1. La2ZnNiO6 in No. 148, compare: mixture: LDA against the same mixture relaxed again energy in LDA above the mixture of its competing phases -46 meV per atom
2. zinc-blende MgSe in F-43m: r²SCAN electronic permittivity 4.24, lowest optical vibration at Γ 274 cm⁻¹, highest vibration at Γ, with the longitudinal shift 343 cm⁻¹; vs measured: MgSe (rock-salt, Fm-3m): electronic permittivity 5.95
3. (10-1) LuP3O9 surface in No. 9: r²SCAN surface energy 1.11 J/m²
4. (010) Sr3Pd3Sn surface in No. 63: r2SCAN+rVV10 work function 2.29 eV